Pt4Ag3Sn in I4/mmm, #139, biaxial ε∥ = +1.2%, (110) plane / r2SCAN / strain perpendicular to the (110) plane: -1.223 %
MgZnSi in P63/mmc, #194 / HSE06 / formation energy from the elements: 0.02 eV/atom
Mo3Pd5 in Pmm2, #25 / PET-OMat-S (machine-learned potential) / shear modulus (VRH average): 67.69 GPa / E_VRH: 181.1 GPa / polycrystalline Poisson's ratio ν (Hill average): 0.338 / polycrystalline longitudinal sound velocity: 4.999 km s⁻¹ / speed of sound (shear waves, polycrystal): 2.474 km s⁻¹ / elastic-constant Debye temperature TD: 332.4 K
HfNb3In2 in P1, #1, biaxial ε∥ = -1%, (001) plane / HSE06 / calculated Eg: 0.00 eV
Y4Hf3Zr3O18 in Cm, #8 / PBEsol / formation energy from the elements: -3.48 eV/atom
BaHfSb2O8 in C2/m, #12, biaxial ε∥ = +0.75%, (001) plane / LMBJ (remark: doubtful) / CBM effective mass: 0.68 m0
Lu2Pt5Si2 in P4/mmm, #123 / HSE06 / lowest Γ-point phonon frequency excluding acoustic modes (imaginary reported as negative): 72.26 cm^-1
CoPd4Zn in P4/mmm, #123, under an applied pressure of 12 GPa / v2-sregTM / total magnetic moment per atom: 0.43 μB/atom